Simulation summary

At the HSE06 hybrid DFT level, Pb5TeO8 [P21/c] shows a V/N of 17.8 Å³ per atom.